* Cu2CdSnSe2S2 in C2, calculated at 300 K: r²SCAN lattice thermal conductivity 4.3 W/m-K, lattice thermal conductivity κl in the absence of isotopic disorder 4.3 W/m-K, lattice thermal conductivity κL for 100 nm grains 1.9 W/m-K, lattice contribution to the thermal diffusivity 2.5 mm²/s, volumetric heat capacity at constant volume 1.71 MJ/(m³ K), mode-heat-capacity-weighted average anharmonic linewidth as a percentage of frequency 3.6
* La3MgAlS7 in P63, calculated at 600 K: r²SCAN lattice thermal conductivity 1.2 W/m-K, lattice thermal conductivity κl in the absence of isotopic disorder 1.2 W/m-K, lattice thermal conductivity κL for 100 nm grains 0.97 W/m-K, lattice contribution to the thermal diffusivity 0.68 mm²/s, volumetric heat capacity at constant volume 1.74 MJ/(m³ K), mode-heat-capacity-weighted average anharmonic linewidth as a percentage of frequency 4.2
* Ga5P3Se3 in Pmm2, calculated at 600 K: r²SCAN lattice thermal conductivity along the a axis 7.5 W/m-K, b-direction phonon thermal conductivity kph 3.6 W/m-K, phonon thermal conductivity parallel to c 4.5 W/m-K
* Zn2GaPN4 in I-4, calculated at 300 K: r²SCAN lattice thermal conductivity 44 W/m-K, lattice thermal conductivity κl in the absence of isotopic disorder 47 W/m-K, lattice thermal conductivity κL for 100 nm grains 13 W/m-K, lattice contribution to the thermal diffusivity 17 mm²/s, volumetric heat capacity at constant volume 2.61 MJ/(m³ K), mode-heat-capacity-weighted average anharmonic linewidth as a percentage of frequency 0.75
* Sr6GaN5 in P63/mcm, calculated at 300 K: r²SCAN lattice thermal conductivity along the a axis 3.0 W/m-K, b-direction phonon thermal conductivity kph 3.0 W/m-K, phonon thermal conductivity parallel to c 4.2 W/m-K
* Cr3Se3S in Cm, at 600 K: r²SCAN (remark: metallic, and in good metals electrons carry most of the heat; the lattice part leaves out scattering by electrons, so may be too high) lattice thermal conductivity 2.4 W/m-K, lattice thermal conductivity κl in the absence of isotopic disorder 2.4 W/m-K, lattice thermal conductivity κL for 100 nm grains 2.0 W/m-K, lattice contribution to the thermal diffusivity 1.1 mm²/s, volumetric heat capacity at constant volume 2.09 MJ/(m³ K), mode-heat-capacity-weighted average anharmonic linewidth as a percentage of frequency 2.7
* BaYF5 in C2/c, calculated at 300 K: r²SCAN lattice thermal conductivity 2.4 W/m-K, lattice thermal conductivity κl in the absence of isotopic disorder 2.4 W/m-K, lattice thermal conductivity κL for 100 nm grains 2.0 W/m-K, lattice contribution to the thermal diffusivity 0.96 mm²/s, volumetric heat capacity at constant volume 2.46 MJ/(m³ K), mode-heat-capacity-weighted average anharmonic linewidth as a percentage of frequency 3.7
* Sr6BiAl(BO3)6 in R-3, calculated at 600 K: r²SCAN lattice thermal conductivity 1.1 W/m-K, lattice thermal conductivity κl in the absence of isotopic disorder 1.1 W/m-K, lattice thermal conductivity κL for 100 nm grains 1.1 W/m-K, lattice contribution to the thermal diffusivity 0.38 mm²/s, volumetric heat capacity at constant volume 2.90 MJ/(m³ K), mode-heat-capacity-weighted average anharmonic linewidth as a percentage of frequency 6.9
* CaMn3Cl8 in R-3m, calculated at 300 K: r²SCAN+U+rVV10 lattice thermal conductivity along the a axis 3.1 W/m-K, b-direction phonon thermal conductivity kph 3.1 W/m-K, phonon thermal conductivity parallel to c 0.83 W/m-K
* LuCuO3 in Pnma, calculated at 300 K: r²SCAN lattice thermal conductivity along the a axis 5.2 W/m-K, b-direction phonon thermal conductivity kph 11 W/m-K, phonon thermal conductivity parallel to c 6.5 W/m-K
* Cs3InO3 in P21/c, calculated at 300 K: r²SCAN+rVV10 lattice thermal conductivity 0.73 W/m-K, lattice thermal conductivity κl in the absence of isotopic disorder 0.73 W/m-K, lattice thermal conductivity κL for 100 nm grains 0.65 W/m-K, lattice contribution to the thermal diffusivity 0.48 mm²/s, volumetric heat capacity at constant volume 1.53 MJ/(m³ K), mode-heat-capacity-weighted average anharmonic linewidth as a percentage of frequency 5.8
* Ce2(CN2)NCl in Cmmm, calculated at 300 K: r²SCAN lattice thermal conductivity 3.1 W/m-K, lattice thermal conductivity κl in the absence of isotopic disorder 3.1 W/m-K, lattice thermal conductivity κL for 100 nm grains 2.4 W/m-K, lattice contribution to the thermal diffusivity 1.7 mm²/s, volumetric heat capacity at constant volume 1.85 MJ/(m³ K), mode-heat-capacity-weighted average anharmonic linewidth as a percentage of frequency 2.2